First-principles data

According to PET-OMAD-S (machine-learned potential), N4Zr3 (R-3m, No. 166) (+1.6% biaxial strain in (0001), no Poisson relaxation) has a strain-induced change in total energy of 10.90 meV/atom and a mean biaxial stress (tension positive) of 8.450 GPa.
According to r²SCAN, GaSb (R-3m, No. 166) (under uniaxial strain of -1% in the [0001] direction) has a strain-induced change in total energy of 0.923 meV/atom and a σ_uniaxial (tensile > 0) of -1.022 GPa.
According to BEEF-vdW, δ-NOTa (+1.5% biaxial strain in (001), no Poisson relaxation) has a strain-induced change in total energy of 9.825 meV/atom and a mean biaxial stress (tension positive) of 7.846 GPa.
At the LDA level, half-Heusler AsIrTi (-0.5% (001) biaxial strain) shows a strain-induced change in total energy of 0.716 meV/atom and a mean biaxial stress (tension positive) of -1.120 GPa.
At the r²SCAN level, BGa2P3 (P3m1, No. 156) (-0.75% (0001) biaxial strain) shows a strain-induced change in total energy of 1.442 meV/atom and a mean biaxial stress (tension positive) of -1.752 GPa.
According to r²SCAN, MgMoN2 (P6_3/mmc, No. 194) (under uniaxial strain of +2% in the [0001] direction) has a strain-induced change in total energy of 6.161 meV/atom and a σ_uniaxial (tensile > 0) of 10.38 GPa.
According to r²SCAN, HfSiC2 (P3m1) (+1% uniaxial strain along [0001]) has a strain-induced change in total energy of 0.737 meV/atom and a σ_uniaxial (tensile > 0) of 1.867 GPa.
According to GGA-PBEsol, CdHgS3SeZn2 (Pm, No. 6) (-1.2% (001) biaxial strain) has a strain-induced change in total energy of 2.020 meV/atom and a mean biaxial stress (tension positive) of -1.192 GPa.
According to mBEEF, 3R-AgInO2 (under uniaxial strain of -1% in the [11-20] direction) has a strain-induced change in total energy of 0.934 meV/atom and a σ_uniaxial (tensile > 0) of -1.435 GPa.
At the EAM (force field) level, WPt5 (P-62m) (+2% uniaxial strain along [1-100]) shows a strain-induced change in total energy of 2.580 meV/atom and a σ_uniaxial (tensile > 0) of 2.461 GPa.
According to LDA, AlB2N3 (I-4m2) (+1% biaxial strain in the (001) plane, other dimensions held) has a strain-induced change in total energy of 3.295 meV/atom and a mean biaxial stress (tension positive) of 7.215 GPa.
According to r2SCAN+D3(BJ), AgGeInSe4 (I-4, No. 82) (under uniaxial strain of +1.5% in the [001] direction) has a strain-induced change in total energy of 0.519 meV/atom and a σ_uniaxial (tensile > 0) of 0.435 GPa.
According to r²SCAN, CsKAg2ZrS4 (P2) (+2.4% biaxial strain in the (010) plane, other dimensions held) has a strain-induced change in total energy of 5.542 meV/atom and a mean biaxial stress (tension positive) of 1.217 GPa.
According to non-SCC DFTB (tight binding), β-cristobalite O2Si (I-42d, No. 122) (under uniaxial strain of +1% in the [100] direction) has a strain-induced change in total energy of 0.264 meV/atom and a σ_uniaxial (tensile > 0) of 0.603 GPa.
At the r2SCAN+rVV10 level, ScTlSnBr6 (P312) (-1.5% uniaxial strain along [1-100]) shows a strain-induced change in total energy of 0.143 meV/atom and a σ_uniaxial (tensile > 0) of -0.084 GPa.
According to r²SCAN, CaMgPH (R-3m) (+1% biaxial strain in the (11-20) plane) has a strain-induced change in total energy of 1.242 meV/atom and a mean biaxial stress (tension positive) of 1.058 GPa.
According to r²SCAN, Cu2HgSnS4 (I-42m) (-0.8% uniaxial strain along [100]) has a strain-induced change in total energy of 0.176 meV/atom and a σ_uniaxial (tensile > 0) of -0.325 GPa.
At the r2SCAN+D3(BJ) level, HfS3 (P2_1/m, No. 11) (under uniaxial strain of -3% in the [010] direction) shows a strain-induced change in total energy of 10.03 meV/atom and a σ_uniaxial (tensile > 0) of -5.296 GPa.
At the PET-OMAD-S (machine-learned potential) level, Fe3La2Si6Y (C2/m, No. 12) (sheared by +1.12% between the [100] and [010] axes) shows a strain-induced change in total energy of 0.110 meV/atom and a shearing stress of 0.497 GPa.
At the optB88-vdW level, CdCl6RhTl (P312, No. 149) (-1% (10-10) biaxial strain) shows a strain-induced change in total energy of 0.560 meV/atom and a mean biaxial stress (tension positive) of -0.274 GPa.
At the BEEF-vdW level, BeCd3S2Se2 (R3m, No. 160) (+0.5% (10-10) biaxial strain) shows a strain-induced change in total energy of 0.212 meV/atom and a mean biaxial stress (tension positive) of 0.403 GPa.
According to r²SCAN, GaAlAsSb (P3m1) (-2.4% biaxial strain in the (0001) plane) has a strain-induced change in total energy of 14.86 meV/atom and a mean biaxial stress (tension positive) of -3.967 GPa.
According to GGA-PBEsol, SnSi2 (I-4m2) (-1% biaxial strain in the (001) plane) has a strain-induced change in total energy of 1.988 meV/atom and a mean biaxial stress (tension positive) of -1.240 GPa.
According to HSE, O6Os2Sr (P-31m, No. 162) (+1% (0001) biaxial strain) has a strain-induced change in total energy of 2.556 meV/atom and a mean biaxial stress (tension positive) of 2.924 GPa.
At the GGA-PBEsol level, CCdN2 (R-3m, No. 166) (-0.5% (0001) biaxial strain) shows a strain-induced change in total energy of 0.268 meV/atom and a mean biaxial stress (tension positive) of -0.665 GPa.
According to r2SCAN+D3(BJ), ClGa (Cmcm, No. 63) (under uniaxial strain of +1.6% in the [001] direction) (remark: doubtful: it relaxed to a cell whose proportions differ from the given one's by over 8%) has a strain-induced change in total energy of 1.315 meV/atom and a σ_uniaxial (tensile > 0) of 1.150 GPa.
According to EAM (force field), AgPtW (P4/nmm, No. 129) (+2.4% biaxial strain in (001), no Poisson relaxation) has a strain-induced change in total energy of 13.52 meV/atom and a mean biaxial stress (tension positive) of 4.980 GPa.
At the PBE0-1/3 level, AsCdGeSb (Cc, No. 9) (+2% (100) biaxial strain) shows a strain-induced change in total energy of 8.486 meV/atom and a mean biaxial stress (tension positive) of 2.344 GPa.
At the PET-OMat-S+D3(BJ) (machine-learned potential) level, Mg2O3Zn (I4/mmm, No. 139) (+1.6% axial strain along [001] at fixed cross-section) shows a strain-induced change in total energy of 2.051 meV/atom and a σ_uniaxial (tensile > 0) of 4.131 GPa.
According to GGA-PBEsol, BeS3Te2Zn4 (R3m, No. 160) (+2% (10-10) biaxial strain) has a strain-induced change in total energy of 6.272 meV/atom and a mean biaxial stress (tension positive) of 2.293 GPa.
At the GGA-PBEsol level, CSi (P3m1, No. 156) (+3% biaxial strain in (11-20), no Poisson relaxation) shows a strain-induced change in total energy of 31.86 meV/atom and a mean biaxial stress (tension positive) of 15.50 GPa.
According to GGA-PBEsol, GeMgO3 ilmenite (-3% (10-10) biaxial strain) has a strain-induced change in total energy of 19.32 meV/atom and a mean biaxial stress (tension positive) of -10.89 GPa.